Computed values

Compound; Symmetry; System; measured; Theory; Remark; Surface energy [J/m2]
(001) η-AuSn₄ surface; Ccce; 10.0 Å thin film; -; PET-OMAD-S (machine-learned potential); -; 0.57
In2AsSb; Cm; (010) surface, 8.5 Å film; -; PBEsol; -; 0.44
PtNiSi2; Pmc21; (010) surface, 17.4 Å film; -; PET-OMat-S (machine-learned potential); -; 1.83
(111) rhodium surface; -; 6.6 Å thin film; -; r²SCAN; -; 2.16
(112̄0) InAlPSb surface; P3m1; 8.5 Å thin film; -; PET-MAD-S 1.6 (machine-learned potential); -; 0.35
(101̄0) aluminum nitride surface; -; 5.4 Å thin film; -; MACE-MPA-0 (machine-learned potential); -; 1.91
(100) PtPdSi₂ surface; Pmn2₁; 5.3 Å thin film; -; PBEsol; -; 1.65
D022 NbAl3; I4/mmm; (100) surface, 5.8 Å film; -; PBEsol; -; 2.20
BNbO4; I41/amd; (110) surface, 8.9 Å film; -; PET-OMAD-S (machine-learned potential); -; 1.42
(110) B2 nickel monoaluminide surface; -; 8.2 Å thin film; -; PET-MAD-S 1.6 (machine-learned potential); -; 1.63
(0001) Fe₃Sn surface; P6₃/mmc; 8.5 Å thin film; -; SevenNet-0 (machine-learned potential); -; 1.25
(100) LaCuCoGe₂ surface; I4̄m2; 6.2 Å thin film; -; PET-OMat-S (machine-learned potential); -; 1.17
(110) L10 NiPt surface; -; 11.4 Å thin film; -; PET-OMat-S (machine-learned potential); -; 2.13
FeCoMnNi; P4mm; (110) surface, 8.2 Å film; -; CHGNet 0.3.0 (machine-learned potential); -; 1.15
CoB; Pnma; (001) surface, 7.8 Å film; -; SevenNet-0 (machine-learned potential); -; 2.60
(010) Be₃ZnO₄ surface; Amm2; 6.8 Å thin film; -; PBE; -; 2.67
hydrophilite (calcium chloride); -; (010)-oriented surface, 9.7 Å thin film; -; r2SCAN+D3(BJ); doubtful: it includes the strain energy of another functional's geometry; 0.41
(100) GdRuPdSi₂ surface; I4̄m2; 6.1 Å thin film; -; r²SCAN; doubtful: it includes the strain energy of another functional's geometry; 1.94
YSc2InN4; I-4m2; (100) surface, 9.4 Å film; -; PBE; -; 0.89
WMoSi4; C2/m; (100) surface, 3.9 Å film; -; PBEsol; -; 2.64
RuCoAl2; P4/mmm; (110) surface, 8.2 Å film; -; r²SCAN; doubtful: it includes the strain energy of another functional's geometry; 2.46
NbWCr2N2; P4/nmm; (100) surface, 6.0 Å film; -; MACE-MPA-0 (machine-learned potential); -; 2.52
zinc-blende GaP; F-43m; (110) surface, 11.7 Å film; surface energy = 1.9 J/m² (zinc-blende, (110) face); PET-MAD-S 1.6 (machine-learned potential); -; 0.88
(101) cobalt distannide surface; I4/mcm; 4.2 Å thin film; -; MACE-MPA-0 (machine-learned potential); -; 0.80
(101̄0) delta′-niobium nitride surface; -; 5.2 Å thin film; -; PBE; -; 2.11
(001) magnesium metasilicate surface; C2/m; 5.5 Å thin film; -; SevenNet-0 (machine-learned potential); -; 1.19
(100) NaZn₂Ga₂ surface; I4/mmm; 7.9 Å thin film; -; PBEsol; doubtful: it includes the strain energy of another functional's geometry; 0.92
VAu4; I4/m; (110) surface, 4.5 Å film; -; PBEsol; -; 1.33
(112̄0) InAlSb₂ surface; P3m1; 6.7 Å thin film; -; MACE-MPA-0 (machine-learned potential); -; 0.37
(010) Rb₂K₃Cl₅ surface; C2/m; 10.7 Å thin film; -; PBE; doubtful: it includes the strain energy of another functional's geometry; 0.16
(112̄0) SrMn₂As₂ surface; P3̄m1; 4.0 Å thin film; -; SevenNet-0 (machine-learned potential); not the ground state; 0.65
(100) barium carbonate surface; C2/m; 13.5 Å thin film; -; MACE-MPA-0 (machine-learned potential); -; 0.41